Computed values

Task: estimate the B3LYP-D4/C-PCM with 12 explicit outer waters result for aqueous [IrCl2(H2O)4]²⁺ (octahedral, doublet).
Answer: mean bond length from Ir to Cl 2.309 Å, mean bond length from Ir to water 2.037 Å, number of hydrogen bonds donated to the outer waters 8 and number of hydrogen bonds accepted from the outer waters 0.00